Simulation summary

crystal  space group  case  method  remark  result
the reaction Ir(EtCp)(chd)* → Ir(EtCp)* + chd* on Ir(111) precovered with 5.0 O per nm²  -  1.61 nm² cell, chd: 1,3-cyclohexadiene  harmonic transition-state theory on rev-vdW-DF2  this method missed its lab check on clean surfaces' barriers; an adsorbed state may be short-lived; the path may rise further; only an estimate, as no saddle converged; may be too fast, as any rise to the separated fragments isn't counted  log10 of the forward rate constant in s⁻¹ (200 °C) 11.5; log10 of the forward rate constant in s⁻¹ (300 °C) 11.5; log10 of the forward rate constant in s⁻¹ (400 °C) 11.5
silicon  Fd$\bar{3}$m, no. 227  indium impurity on silicon site at an intrinsic (vacancy-type) Frank partial dislocation, Burgers vector 1/3⟨111⟩, line along ⟨110⟩, fault plane (111), core structure: 5/7 ring, with every atom fourfold, one defect per 15.4 Å of line  HSE06 on r²SCAN geometries  the same calculation in r2SCAN missed its lab check  binding energy to the dislocation (positive if they attract, Fermi level at mid-gap, charge +1 at the core and -1 in the bulk) 1.16 eV; binding energy to the dislocation (positive if they attract, charge 0) 1.53 eV; binding energy to the dislocation (positive if they attract, charge -1) 1.04 eV
aminated monoclinic HfO$_{2}$(001) slab (bridging NH$_{2}$: 3.8 nm⁻², bridging OH: 3.8 nm⁻²) with 3.8 HF nm⁻² adsorbed  -  removal of one surface atom as H2O(g), in-plane supercell area: 1.05 nm2  r²SCAN+rVV10  not checked against measurements; a rebuilt layer, which a real surface needn't reach; an upper bound; the starting surface has a lower form  removal energy (at the easiest site found, with any ligands taken from the surface) 2.03 eV
reaction RhCp(CO)2(g) + 29/2 O3(g) → Rh(s) + 7 CO2(g) + 29/2 O2(g) + 5/2 H2O(g)  -  -  RPBE//rev-vdW-DF2  this method missed its lab check, putting depositions too far uphill  electronic reaction energy -52.15 eV; reaction free energy with each gas at 1 bar (200 °C) -57.46 eV; reaction free energy with each gas at 1 bar (300 °C) -58.63 eV; reaction free energy with each gas at 1 bar (400 °C) -59.77 eV
gas-phase reaction Ru(C2H5)Cp(CO)2 + C6H5OH → Ru(OC6H5)Cp(CO)2 + C2H6  -  second reactant: a molecular model of a phenolic hydroxyl; surface modeled: an oxidised carbon mask, or a resist  PW6B95-D3(BJ)//ωB97X-D3(BJ)  not checked against measurements  transition-state enthalpy at 298 K (relative to the separated reactants, singlet path, step 1 of 2) 137.0 kJ/mol
dissociation of adsorbed Mo(C$_{6}$H$_{6}$)$_{2}$ to adsorbed Mo(C$_{6}$H$_{6}$) and C$_{6}$H$_{6}$ on the Mo(321) surface with CO preadsorbed at a coverage of 6.6 nm⁻²  -  periodic surface cell of 1.67 square nanometres  harmonic transition-state theory on RPBE//rev-vdW-DF2  the saddle has no imaginary mode on a rigid slab; a lower path may have been missed; may be too fast, as any rise to the separated fragments isn't counted  log10 of the reaction probability per collision from the gas (300 °C, if the layer doesn't block it) -14.0
zircon-type ZrSiO$_{4}$  -  silicon vacancy, total spin moment of 0 μB in the -2 charge state and 1 μB in the -3 charge state, with a metastable structure in the -2 charge state  HISS + one-dimensional multiphonon theory with HSE06 coupling  one charge is never the lowest (negative U); a lower electronic state was found; one vibration describes it poorly; near or past the s-wave limit, so it only shows fast capture; such values missed their lab check badly, and real capture can be far faster  direct multiphonon capture cross-section at 300 K (hole capture at charge -3) 2.3e-13 cm²
titanium trialuminide  I4/mmm, no. 139  D0₂₂-type, tensile strain along [100] with all other stress components relaxed  DFT (r2SCAN)  -  distance between the Ti-Al neighbours that the load stretches most (at 0% tensile strain) 2.869 Å; distance between the Ti-Al neighbours that the load stretches most (at 1% tensile strain) 2.880 Å; distance between the Ti-Al neighbours that the load stretches most (at 2.5% tensile strain) 2.898 Å; distance between the Ti-Al neighbours that the load stretches most (at 5% tensile strain) 2.930 Å; distance between the Ti-Al neighbours that the load stretches most (at 7.5% tensile strain) 2.966 Å; distance between the Ti-Al neighbours that the load stretches most (at 10% tensile strain) 3.004 Å
sapphire (alumina)  -  germanium dopant on an aluminum site complexed with a germanium dopant on an aluminum site, charge 0, atom: Ge with 6 O at 2.04 to 2.39 Å, part of the defect  r²SCAN ΔSCF  such values missed their lab check  core-level Ge 2p binding-energy shift (relative to Ge on Al's site at charge +1) -2.49 eV; initial-state part of the Ge 2p shift (relative to Ge on Al's site at charge +1) -2.39 eV; final-state (screening) part of the Ge 2p shift (relative to Ge on Al's site at charge +1) -0.10 eV
InAs(110) at zero adsorbate coverage  -  etch step (*As)2(*AsCl)InCl → the surface without it + InCl(g) (InCl leaving; once the site has reacted with 1 Cl2), in-plane supercell area: 1.57 nm2  r²SCAN+rVV10  not checked against measurements; it's only for a move to another site; other bonds change too; the saddle covers only part of the step; the saddle may be that of another motion  activation barrier 2.03 eV; reverse barrier (from the adsorbed products) 0.54 eV; overall barrier (largest rise from any state to a later one, desorption included) 2.52 eV
gas-phase dissociation Sc(NMe2)2(OH) → Sc(NMe2)2 + OH  -  -  ωB97M-V//ωB97X-D3(BJ)  not checked against measurements  bond dissociation energy at 0 K 5.60 eV
amorphous silicon oxycarbide with 9% C and no H (modelled as Si42C10O64)  -  reaction Si-C + H2S → Si-SH + H-C of one molecule with one Si-C bond, at one 1.88 Å bond picked as typical, with the attacked Si bonded to 2 O and 2 C, and the leaving C to 4 Si at angles of 87°, 109° and 139° to the bond  r²SCAN+rVV10  this method missed its lab check on reaction energies; the glass is a bond-switching model  reaction energy (from the free gas and the empty glass, negative if favourable) 1.24 eV
glassy LaAlO$_{3}$  -  reaction Al-O + HCl → Al-Cl + H-O of one molecule with one Al-O bond, reaction at Al in 4-fold O coordination, cleaving a representative 1.79 Å bond to O that is linked to 2 Al and 1 La at 93° and 126° to the cleaved bond  rev-vdW-DF2 on r²SCAN+rVV10 geometries  the same calculation in r2SCAN+rVV10 missed its lab check on reaction energies; a learned potential made the glass; other bonds change too; the search is unsure in glasses with a metal; the molecule falls apart with no barrier; the attacked bond doesn't fully break  reaction energy (from the free gas and the empty glass, negative if favourable) 0.81 eV
amorphous mixed oxide of indium, gallium and zinc in the atomic proportions 1:1:2  -  metal with a share of the trapped electrons at interstitial H (charge -1; with two electrons trapped on metals)  LAK ΔSCF on r²SCAN geometries  not checked against measurements; a learned potential made the glass; some sites may ionize in a larger cell; some sites aren't minima in HSE06; most sites include a lasting rearrangement of the glass; most sites are probably less stable than at charge +1  scatter (1σ) of the core-level Ga 2p binding-energy shift (over 8 sites where that is Ga) 0.08 eV
bare Cu(111)  -  N atom (bonded to C and W, and to Cu of the surface) of intact adsorbed W(NtBu)2(NMe2)2, coverage 0.67 per nm²  PBEsol ΔSCF on r²SCAN+rVV10 geometries  its lab check passed, but had no case like this  core-level N 1s binding energy (from the Fermi level, calibrated to one measured line) 397.76 eV
free-standing monolayer h-BN with a Stone-Wales defect and one adsorbed Sc atom  -  -  r²SCAN+rVV10  this method missed its lab check; the highest hop lies on one face, not in the crossing  energy relative to the free atom (at the transition state for passing through) -1.14 eV; energy relative to bulk Sc (at the transition state for passing through) 3.06 eV; energy relative to an adatom on the pristine sheet (at the transition state for passing through) -0.49 eV
amorphous mixed oxide of indium, gallium and zinc in the atomic proportions 1:4:1  -  O atom (bonded to 2 Ga and 1 Zn at 1.86 to 1.91 Å), defect-free, melt-quenched sample 7  HSE06 on r²SCAN geometries  such values missed their lab check; a learned potential made the glass  quadrupole coupling C_Q of ¹⁷O 5.96 MHz
aqueous cleavage of the Al-O bond of Al(OH)2(H2O)-OSi(OH)3 (a cluster model of a silicate of Al) by water (helped by NH3)  -  3 extra explicit H2O, [etchant] = 1 M, hydrolysis pathway  r²SCAN-D4/SMD//B3LYP-D4  this method missed its lab check; the change with temperature is unreliable; the metal has fewer neighbors than in many solids, so may react far more easily than its film; the metal may hold too few waters; ωB97M-V's barriers on metals are below measured ones; forms with a further bridge, which can be much lower, were left out  log10 of the Eyring rate per bond in s⁻¹ (80 °C, 1 mol/L of etchant) 2.7
gallium nitride  P6$_{3}$mc, no. 186  As_N at the perfect basal screw dislocation, Burgers vector 1/3⟨11-20⟩, line along ⟨11-20⟩, core structure: shuffle set, in the middle of a six-membered ring, one defect per 12.7 Å of line  HSE06 on r²SCAN geometries  the same calculation in r2SCAN missed its lab check in Si  binding energy to the dislocation (positive if they attract, charge 0) 1.35 eV
α-cristobalite SiO$_{2}$(101) with a single-silanol density of 4.9 nm⁻²  -  reaction Zr-O-H* + Sn(NMe2)4 → Zr-O-Sn(NMe2)3* + HNMe2 (next cycle's ligand exchange; following O-H* + ZrCl4 → O-ZrCl3* + HCl and then O-ZrCl3* + H2O → O-ZrCl2(OH)* + HCl and then O-ZrCl2(OH)* + H2O → O-ZrCl(OH)2* + HCl and then O-ZrCl(OH)2* + H2O → O-Zr(OH)3* + HCl; the grafted Zr is bonded to one O and one OH of the surface), computational cell spanning 1.63 nm^2  HSE06-D3(BJ)//r²SCAN+rVV10  -  lowest unoccupied level of the slab (after the step, with any gaseous product gone, relative to vacuum) -1.41 eV
transition state of the gas-phase abstraction reaction between ZrF$_{4}$ and SiCl$_{3}$ to give ZrF$_{3}$ and SiCl$_{3}$F  -  on the doublet potential energy surface  ωB97X-D3(BJ)  -  net spin population on the first reactant's atoms 0.09
Ca/Mo co-substituted Pca2₁ ZrO$_{2}$ (Ca on 6.25% of cation sites, Mo on 6.25% of cation sites)  -  zero pressure, one Zr$_{28}$Ca$_{2}$Mo$_{2}$O$_{64}$ SQS  DFT (r2SCAN)  -  mean static permittivity (at fixed strain) 30.1; static permittivity along the long axis a (at fixed strain) 22.8; static permittivity along b (at fixed strain) 31.9; static permittivity along the polar axis c (at fixed strain) 35.5
SiH2(NHtBu)2 adsorbed on bare Cu2O(111)  -  coverage 0.81 per nm², reacted: split into SiC8H21N2 (on Cu and O) and OH (with O from the surface, unbound), 1 Si-H bond opened  r²SCAN+rVV10  not checked against measurements; other products may be lower  reactive adsorption energy from the gas (negative if exothermic) -3.07 eV
gallium phosphide  -  oxygen dopant on a phosphorus site complexed with hydrogen at an interstitial site, charge +1, spin 1/2, about Cs symmetry, nucleus: P with 4 Ga at 2.34 to 2.36 Å, 2.34 Å from the atom with the most spin  hybrid DFT (HSE06)  this charge is never the stable one  net spin on the atom (in its Voronoi cell) 0.043 electrons; net s spin on the atom (in its PAW sphere) 0.002 electrons; net p spin on the atom (in its PAW sphere) 0.016 electrons; net d spin on the atom (in its PAW sphere) 0.003 electrons